Simulation summary

Formula	Space group	System	Functional	Result
Cd4HgS3Se2	Imm2	-	HSE	volume 27.0 Å³/atom
(101)-oriented PtPd2Al surface	I4/mcm	8.9 Å film	HSE	work function 4.89 eV
(100)-oriented MnFeSn4 surface	I422	9.7 Å film	HSE	density of states within about 0.2 eV of the Fermi level 0.449 states/eV per atom; spin polarisation near the Fermi level -27.72 %; largest spin moment on one atom 4.066 μB
(100)-oriented Pb3Sn2SeTe4 surface	Imm2	6.7 Å film	r²SCAN	surface energy 0.48 J/m2